Simulation summary

Formula; Space group; System; Functional; Remark; Result; experiment
CdI2-type hafnium disulfide; -; atomically thin sheet, 2 monolayers; HSE06@PBE; -; valence band maximum below the vacuum level 6.87 eV; -
B-niobium pentoxide; C2/c; substitutional F on the O site (next to 3 Nb), 1 in every 20 substituted; DFT (PBEsol); -; "calculated largest Eg near the Fermi energy 2.511 eV; calculated highest occupied to lowest unoccupied eigenvalue gap 0.000 eV"; undoped Nb2O5 (phase not stated): band gap 3.49 eV (approximate)
Pd2Pt2GeSi3; Pm; -; DFT (PBE); -; "average bond length from Pt to its 10 closest atoms 2.707 Å; average bond length from Pd to its 10 closest atoms 2.711 Å"; -
ordered Sn0.2Si0.8C; R3m; neutral C-on-Si antisite defect (site 2 of 4), 30-site supercell; DFT (PBEsol); -; "mean outward NN displacement Δr around the defect -0.223 Å; maximum host-atom displacement Δr_max 0.232 Å"; -
Al2 As1 In1 P2; P3m1; -; DFT (PBEsol); -; "lattice parameter a 4.005 Å; c-axis length 9.856 Å"; -
ordered InSe0.5S0.5; R3m; atomically thin sheet, 1 ML; r²SCAN+D4; -; formation enthalpy -0.67 eV/atom; -
Ge1 Ni1 Si1 Ti1; Pmn21; (100) surface, t_film = 5.8 Å; BLYP; doubtful: it includes the strain energy of another functional's geometry; specific surface energy 0.67 J m-2; -
B20 CoSi; P213; neutral Co vacancy, 32-atom cell, Co-rich; DFT (PBE); doubtful: it includes the strain energy of another functional's geometry; defect formation enthalpy ΔHf 1.24 eV; -
Pt1 Se1 Te1; P-3m1; -; optB86b-vdW; doubtful: it includes the strain energy of another functional's geometry; formation enthalpy -0.35 eV/atom; -
ordered GeTe0.5Se0.5; R3m; (11-20) surface, t_film = 6.1 Å; DFT (PBEsol); -; CBM depth below vacuum 4.34 eV; -
copper indium oxide; P63/mmc; substitutional N on the O site, N doping level: 6.25%; DFT (PBEsol); -; max. atomic spin moment ms 0.179 Bohr magnetons; -
Al4As3P; P-43m; -; DFT (PBEsol); -; average volume per atom 22.2 A^3/atom; -